DFT results

silver tetrathiotungstate (space group I-42m) was studied in rev-vdW-DF2, where its enthalpy of formation equals -0.30 eV atom⁻¹. Au2HgP2 (space group Cmcm) was studied in r2SCAN meta-GGA, where its ρ_calc equals 10.37 g/cm^3, its decomposition energy ΔE_d (compound minus competing phases) equals -74 meV/atom, its atomization energy per atom equals 3.02 eV atom⁻¹ and its DOS at the Fermi level equals 0.01 per eV per atom. Within r2SCAN+rVV10, potassium auride (space group Cmcm) is found to have a magnetic moment per atom of 0.00 μB/atom. Within r2SCAN meta-GGA, Sc3N2S (space group P-3m1) is found to have a lowest principal value of ρ_e-ph at 300 K from the r2SCAN functional of 11.80 μΩ-cm, a resistivity anisotropy ρ_max/ρ_min (r2SCAN) of 5.44, an electrical resistivity due to phonon scattering at 77 K, calculated with Ziman's formula and the r2SCAN functional of 0.63 μΩ-cm, a temperature coefficient of resistivity (TCR) due to electron-phonon scattering at 300 K, calculated with r2SCAN of 0.482 % per K, a Drude momentum relaxation time at T = 300 K calculated with r²SCAN of 20.7 fs and an unscreened plasma frequency ω_p from the r²SCAN functional of 3.82 eV.